Calculated properties

According to transition-state theory on r2SCAN+rVV10, the reaction Ru(acac)(CO)2* + H2 → RuH(CO)2* + Hacac on methylated amorphous SiO2 (a model of SiOCH), with 2.8 Si-CH3 and 1.4 OH per nm², carrying the product of O-H* + Ru(acac)2(CO)2 → O-Ru(acac)(CO)2* + Hacac (1.45 nm² cell, gas at 10 Pa) (remark: not checked against measurements; one patch of a glass that a learned potential made; the slab may have a lower form) has a decadic logarithm of the rate constant for release of the gaseous product from the surface in s⁻¹ at 250 °C of 4.7 and a log10 of the reactive sticking coefficient at 250 °C of -6.4.